DFT-r2SCAN gives the Rh-Al compound RhAl6 (space group Cmcm, #63) an unscreened Drude plasma frequency ħω_p of 4.83 eV, a minimum unscreened plasma energy over polarizations of 4.42 eV, a lowest plasmon energy ħω_pl of 17.52 eV, a plasmonic FOM (−Re ε/Im ε) at 633 nm of 0.25, a solar energy absorption of an opaque layer of 30 % and a T_vis of a 10 nm film of 11 %. DFT-r2SCAN predicts that copper indium germanide (Cu6InGe) (space group Pmm2, #25) has an unscreened Drude plasma frequency ħω_p of 7.25 eV, a minimum unscreened plasma energy over polarizations of 6.79 eV, a lowest plasmon energy ħω_pl of 14.14 eV, a plasmonic FOM (−Re ε/Im ε) at 633 nm of 0.70, a solar energy absorption of an opaque layer of 27 % and a T_vis of a 10 nm film of 32 %. DFT-r2SCAN predicts that calcium platinum copper arsenide (Ca3Pt3CuAs4) (space group Pmmm, #47) has an unscreened Drude plasma frequency ħω_p of 3.44 eV, a minimum unscreened plasma energy over polarizations of 3.24 eV, a lowest plasmon energy ħω_pl of 15.83 eV, a solar energy absorption of an opaque layer of 53 %, a T_vis of a 10 nm film of 38 % and a bandwidth of hyperbolic dispersion of 0.00 eV. DFT-r2SCAN gives kotulskite (PdTe) (space group P63/mmc) an unscreened Drude plasma frequency ħω_p of 5.72 eV, a minimum unscreened plasma energy over polarizations of 5.14 eV, a plasmonic FOM (−Re ε/Im ε) at 633 nm of 1.2, a solar energy absorption of an opaque layer of 25 %, a T_vis of a 10 nm film of 37 % and an average imaginary part of the interband relative permittivity (800–2500 nm) of 42. DFT-r2SCAN predicts that scandium nickel arsenide (ScNiAs2) (space group P4/nmm, #129) has an unscreened Drude plasma frequency ħω_p of 4.27 eV, a minimum unscreened plasma energy over polarizations of 3.09 eV, a lowest plasmon energy ħω_pl of 18.35 eV, a plasmonic FOM (−Re ε/Im ε) at 633 nm of 0.35, a solar energy absorption of an opaque layer of 37 % and a T_vis of a 10 nm film of 28 %. DFT-r2SCAN gives the Mg-Pt-Zn compound Mg2PtZn (space group Pmmn, #59) an unscreened Drude plasma frequency ħω_p of 7.22 eV, a minimum unscreened plasma energy over polarizations of 6.70 eV, a lowest plasmon energy ħω_pl of 12.25 eV, a plasmonic FOM (−Re ε/Im ε) at 633 nm of 1.2, a solar energy absorption of an opaque layer of 23 % and a T_vis of a 10 nm film of 28 %. DFT-r2SCAN predicts that the Ti-Ru-Sn compound Ti3Ru2Sn3 (space group P-62m, #189) has an unscreened Drude plasma frequency ħω_p of 2.81 eV, a minimum unscreened plasma energy over polarizations of 2.48 eV, a lowest plasmon energy ħω_pl of 16.89 eV, a solar energy absorption of an opaque layer of 40 %, a T_vis of a 10 nm film of 15 % and a bandwidth of hyperbolic dispersion of 0.00 eV. r2SCAN+rVV10 gives La5GeS5 (space group C2/m, #12) an unscreened Drude plasma frequency ħω_p of 2.44 eV, a minimum unscreened plasma energy over polarizations of 2.08 eV, a lowest plasmon energy ħω_pl of 10.97 eV, a solar energy absorption of an opaque layer of 75 %, a T_vis of a 10 nm film of 71 % and a bandwidth of hyperbolic dispersion of 0.00 eV. DFT-r2SCAN predicts that the Ag-Au-In compound Ag3Au2In (space group C2/c, #15) has an unscreened Drude plasma frequency ħω_p of 6.69 eV, a minimum unscreened plasma energy over polarizations of 6.43 eV, a plasmonic FOM (−Re ε/Im ε) at 633 nm of 1.4, a solar energy absorption of an opaque layer of 22 %, a T_vis of a 10 nm film of 36 % and a bandwidth of hyperbolic dispersion of 0.00 eV. DFT-r2SCAN predicts that the Sc-Ru-Cu compound ScRuCu2 (space group P4/mmm, #123) has an unscreened Drude plasma frequency ħω_p of 3.88 eV, a lowest plasmon energy ħω_pl of 13.53 eV, a solar energy absorption of an opaque layer of 41 %, a T_vis of a 10 nm film of 15 %, a bandwidth of hyperbolic dispersion of 0.00 eV and an average imaginary part of the interband relative permittivity (800–2500 nm) of 30. DFT-r2SCAN predicts that NbTa4GeB2 (space group I4/mcm, #140) has an unscreened Drude plasma frequency ħω_p of 3.48 eV, a minimum unscreened plasma energy over polarizations of 3.37 eV, a lowest plasmon energy ħω_pl of 22.03 eV, a solar energy absorption of an opaque layer of 46 %, a T_vis of a 10 nm film of 23 % and a bandwidth of hyperbolic dispersion of 0.00 eV. DFT-r2SCAN predicts that the Co-Mo-Al compound Co2MoAl (space group P4/mmm, #123) has an unscreened Drude plasma frequency ħω_p of 4.61 eV, a minimum unscreened plasma energy over polarizations of 3.77 eV, a lowest plasmon energy ħω_pl of 21.23 eV, a solar energy absorption of an opaque layer of 42 %, a T_vis of a 10 nm film of 19 % and a bandwidth of hyperbolic dispersion of 0.00 eV.